Calculated properties

## (10-10) hexagonal Zr6ZnSb2 surface [P-62m], slab thickness = 6.6 Å
PBEsol results
surface energy γ: 1.79 J/m^2